Calculated properties

* gaseous Co(CO)(NO)(py), name: carbonyl(nitrosyl)(pyridine)cobalt: binary-encounter-Bethe (BEB) theory on G0W0 levels//ωB97X-D3(BJ) (remark: not checked against measurements; spin-contaminated) total electron-impact ionization cross section at 8 eV 0.186 Å², total electron-impact ionization cross section at 10 eV 0.901 Å², total electron-impact ionization cross section at 12 eV 1.81 Å², total electron-impact ionization cross section at 15 eV 3.61 Å², total electron-impact ionization cross section at 20 eV 7.94 Å², total electron-impact ionization cross section at 30 eV 14.9 Å²
* gaseous RuO, name: ruthenium monoxide: binary-encounter-Bethe (BEB) theory on G0W0 levels//ωB97X-D3(BJ) (remark: not checked against measurements) total electron-impact ionization cross section at 8 eV 0.0105 Å², total electron-impact ionization cross section at 10 eV 0.394 Å², total electron-impact ionization cross section at 12 eV 1.06 Å², total electron-impact ionization cross section at 15 eV 2.32 Å², total electron-impact ionization cross section at 20 eV 4.11 Å², total electron-impact ionization cross section at 30 eV 6.26 Å²
* gaseous LuMe2, name: dimethyllutetium: binary-encounter-Bethe (BEB) theory on G0W0 levels//ωB97X-D3(BJ) (remark: not checked against measurements) total electron-impact ionization cross section at 8 eV 0.394 Å², total electron-impact ionization cross section at 10 eV 0.987 Å², total electron-impact ionization cross section at 12 eV 1.86 Å², total electron-impact ionization cross section at 15 eV 3.47 Å², total electron-impact ionization cross section at 20 eV 6.17 Å², total electron-impact ionization cross section at 30 eV 9.61 Å²
* gaseous SiMe2Ph, name: dimethyl(phenyl)silicon: binary-encounter-Bethe (BEB) theory on G0W0 levels//ωB97X-D3(BJ) (remark: not checked against measurements) total electron-impact ionization cross section at 8 eV 0.163 Å², total electron-impact ionization cross section at 10 eV 0.791 Å², total electron-impact ionization cross section at 12 eV 2.02 Å², total electron-impact ionization cross section at 15 eV 4.71 Å², total electron-impact ionization cross section at 20 eV 10.3 Å², total electron-impact ionization cross section at 30 eV 18.0 Å²